Within DFT (r2SCAN), LaPt in Cmcm (remark: not checked against measurements) is found to have a La s-orbital share of the PDOS at EF of 13 %, a La p contribution to the projected density of states at the Fermi level of 2 %, a La d-state weight in the summed PDOS at EF of 62 %, a La-f fraction of the projected DOS at the Fermi energy of 6 %, a Pt s-orbital share of the PDOS at EF of 3 % and a Pt p contribution to the projected density of states at the Fermi level of 6 %.
Within DFT (r2SCAN), LuOs2Si2 in I4/mmm (remark: not checked against measurements) is found to have a Lu s-orbital share of the PDOS at EF of 1 %, a Lu p contribution to the projected density of states at the Fermi level of 1 %, a Lu d-state weight in the summed PDOS at EF of 22 %, an Os s-orbital share of the PDOS at EF of 3 %, an Os p contribution to the projected density of states at the Fermi level of 3 % and an Os d-state weight in the summed PDOS at EF of 54 %.
fcc copper was studied in DFT (r2SCAN) (remark: not checked against measurements), where its Cu s-orbital share of the PDOS at EF equals 37 %, its Cu p contribution to the projected density of states at the Fermi level equals 22 % and its Cu d-state weight in the summed PDOS at EF equals 41 %.
pentatitanium trisilicide (Ti5Si3) in P63/mcm was studied in DFT (r2SCAN) (remark: not checked against measurements), where its Ti s-orbital share of the PDOS at EF equals 1 %, its Ti p contribution to the projected density of states at the Fermi level equals 3 %, its Ti d-state weight in the summed PDOS at EF equals 90 %, its Si p contribution to the projected density of states at the Fermi level equals 4 % and its Si d-state weight in the summed PDOS at EF equals 1 %.
B2 PdCu in Pm-3m was studied in DFT (r2SCAN) (remark: not checked against measurements), where its Pd s-orbital share of the PDOS at EF equals 3 %, its Pd p contribution to the projected density of states at the Fermi level equals 1 %, its Pd d-state weight in the summed PDOS at EF equals 46 %, its Cu s-orbital share of the PDOS at EF equals 6 %, its Cu p contribution to the projected density of states at the Fermi level equals 1 % and its Cu d-state weight in the summed PDOS at EF equals 42 %.
L12 PdCu3 in Pm-3m was studied in DFT (r2SCAN) (remark: not checked against measurements), where its Pd s-orbital share of the PDOS at EF equals 4 %, its Pd p contribution to the projected density of states at the Fermi level equals 4 %, its Pd d-state weight in the summed PDOS at EF equals 13 %, its Cu s-orbital share of the PDOS at EF equals 31 %, its Cu p contribution to the projected density of states at the Fermi level equals 9 % and its Cu d-state weight in the summed PDOS at EF equals 39 %.
Within DFT (r2SCAN), Cu2Al3 in P-3m1 (remark: not checked against measurements) is found to have an Al s-orbital share of the PDOS at EF of 12 %, an Al p contribution to the projected density of states at the Fermi level of 63 %, an Al d-state weight in the summed PDOS at EF of 1 %, a Cu s-orbital share of the PDOS at EF of 4 %, a Cu p contribution to the projected density of states at the Fermi level of 8 % and a Cu d-state weight in the summed PDOS at EF of 12 %.
PtIn2 in Fm-3m was studied in DFT (r2SCAN) (remark: not checked against measurements), where its Pt s-orbital share of the PDOS at EF equals 3 %, its Pt p contribution to the projected density of states at the Fermi level equals 4 %, its Pt d-state weight in the summed PDOS at EF equals 20 %, its In s-orbital share of the PDOS at EF equals 11 %, its In p contribution to the projected density of states at the Fermi level equals 61 % and its In d-state weight in the summed PDOS at EF equals 1 %.
NiAs-type platinum monobismuthide was studied in DFT (r2SCAN) (remark: not checked against measurements), where its Pt s-orbital share of the PDOS at EF equals 3 %, its Pt p contribution to the projected density of states at the Fermi level equals 3 %, its Pt d-state weight in the summed PDOS at EF equals 38 %, its Bi s-orbital share of the PDOS at EF equals 5 % and its Bi p contribution to the projected density of states at the Fermi level equals 50 %.
CsCl-type IrAl was studied in DFT (r2SCAN) (remark: not checked against measurements), where its Ir s-orbital share of the PDOS at EF equals 3 %, its Ir p contribution to the projected density of states at the Fermi level equals 4 %, its Ir d-state weight in the summed PDOS at EF equals 75 % and its Al p contribution to the projected density of states at the Fermi level equals 17 %.
Within DFT (r2SCAN), γ′-Cu3Al (with the a axis shorter than b) (remark: not checked against measurements) is found to have an Al s-orbital share of the PDOS at EF of 7 %, an Al p contribution to the projected density of states at the Fermi level of 34 %, a Cu s-orbital share of the PDOS at EF of 15 %, a Cu p contribution to the projected density of states at the Fermi level of 14 % and a Cu d-state weight in the summed PDOS at EF of 29 %.
Within DFT (r2SCAN), Ni3Sn-type MoRh3 (remark: not checked against measurements) is found to have a Mo s-orbital share of the PDOS at EF of 1 %, a Mo d-state weight in the summed PDOS at EF of 20 %, a Rh s-orbital share of the PDOS at EF of 2 %, a Rh p contribution to the projected density of states at the Fermi level of 2 % and a Rh d-state weight in the summed PDOS at EF of 75 %.
Li2Pd in P6/mmm was studied in DFT (r2SCAN) (remark: not checked against measurements; the lattice has imaginary phonons at 295 K in one or more functionals), where its Li s-orbital share of the PDOS at EF equals 48 %, its Li p contribution to the projected density of states at the Fermi level equals 6 %, its Pd s-orbital share of the PDOS at EF equals 17 %, its Pd p contribution to the projected density of states at the Fermi level equals 5 % and its Pd d-state weight in the summed PDOS at EF equals 25 %.
Within DFT (r2SCAN), MnP-type nickel monosilicide (remark: not checked against measurements) is found to have a Ni s-orbital share of the PDOS at EF of 1 %, a Ni p contribution to the projected density of states at the Fermi level of 3 %, a Ni d-state weight in the summed PDOS at EF of 50 %, a Si s-orbital share of the PDOS at EF of 9 %, a Si p contribution to the projected density of states at the Fermi level of 35 % and a Si d-state weight in the summed PDOS at EF of 1 %.
LiPd2Sn in Fm-3m was studied in DFT (r2SCAN) (remark: not checked against measurements; the lattice has imaginary phonons at 295 K in one or more functionals), where its Li s-orbital share of the PDOS at EF equals 2 %, its Li p contribution to the projected density of states at the Fermi level equals 2 %, its Pd s-orbital share of the PDOS at EF equals 9 %, its Pd p contribution to the projected density of states at the Fermi level equals 3 %, its Pd d-state weight in the summed PDOS at EF equals 44 % and its Sn s-orbital share of the PDOS at EF equals 4 %.
Within DFT (r2SCAN), nickel beryllide (NiBe) in Pm-3m (remark: not checked against measurements; the lattice has imaginary phonons at 295 K in one or more functionals) is found to have a Ni s-orbital share of the PDOS at EF of 18 %, a Ni p contribution to the projected density of states at the Fermi level of 4 %, a Ni d-state weight in the summed PDOS at EF of 66 %, a Be s-orbital share of the PDOS at EF of 3 % and a Be p contribution to the projected density of states at the Fermi level of 9 %.
Within DFT (r2SCAN), CaCu2Si2 in I4/mmm (remark: not checked against measurements) is found to have a Ca s-orbital share of the PDOS at EF of 3 %, a Ca p contribution to the projected density of states at the Fermi level of 1 %, a Ca d-state weight in the summed PDOS at EF of 8 %, a Cu s-orbital share of the PDOS at EF of 2 %, a Cu p contribution to the projected density of states at the Fermi level of 7 % and a Cu d-state weight in the summed PDOS at EF of 18 %.
Within DFT (r2SCAN), Mo2CoB2 in Immm (remark: not checked against measurements) is found to have a Mo s-orbital share of the PDOS at EF of 1 %, a Mo p contribution to the projected density of states at the Fermi level of 1 %, a Mo d-state weight in the summed PDOS at EF of 48 %, a Co d-state weight in the summed PDOS at EF of 42 %, a B s-orbital share of the PDOS at EF of 1 % and a B p contribution to the projected density of states at the Fermi level of 7 %.
Within DFT (r2SCAN), Cu2Cd Laves phase in P63/mmc (remark: not checked against measurements) is found to have a Cu s-orbital share of the PDOS at EF of 20 %, a Cu p contribution to the projected density of states at the Fermi level of 28 %, a Cu d-state weight in the summed PDOS at EF of 23 %, a Cd s-orbital share of the PDOS at EF of 10 %, a Cd p contribution to the projected density of states at the Fermi level of 18 % and a Cd d-state weight in the summed PDOS at EF of 1 %.
LaOs2Si2 in I4/mmm was studied in DFT (r2SCAN) (remark: not checked against measurements), where its La s-orbital share of the PDOS at EF equals 2 %, its La p contribution to the projected density of states at the Fermi level equals 1 %, its La d-state weight in the summed PDOS at EF equals 22 %, its La-f fraction of the projected DOS at the Fermi energy equals 3 %, its Os s-orbital share of the PDOS at EF equals 2 % and its Os p contribution to the projected density of states at the Fermi level equals 3 %.
Pd5AgP in P4/mmm was studied in DFT (r2SCAN) (remark: not checked against measurements), where its P s-orbital share of the PDOS at EF equals 3 % and its P p contribution to the projected density of states at the Fermi level equals 14 %.
Li2AgIn in F-43m was studied in DFT (r2SCAN) (remark: not checked against measurements), where its Li s-orbital share of the PDOS at EF equals 6 %, its Li p contribution to the projected density of states at the Fermi level equals 6 %, its Ag s-orbital share of the PDOS at EF equals 4 %, its Ag p contribution to the projected density of states at the Fermi level equals 4 %, its Ag d-state weight in the summed PDOS at EF equals 5 % and its In s-orbital share of the PDOS at EF equals 4 %.
Within DFT (r2SCAN), LuOs2 in P63/mmc (remark: not checked against measurements) is found to have a Lu s-orbital share of the PDOS at EF of 2 %, a Lu d-state weight in the summed PDOS at EF of 14 %, an Os s-orbital share of the PDOS at EF of 2 %, an Os p contribution to the projected density of states at the Fermi level of 3 % and an Os d-state weight in the summed PDOS at EF of 79 %.